First-principles data

VCa$_{2}$O$_{3}$ [No. 12]
functional: HSEsol
remark: doubtful
hole mass (harmonic mean over directions): 2.989 m_e